Compound; Symmetry; Method; Small-sphere absorption in water over the 400–700 nm range [μm²/μm³]; Small-sphere absorption in water over the 700–1350 nm range [μm²/μm³]
hexagonal CuDyPb; P6₃/mmc; DFT (r2SCAN); 17; 4.3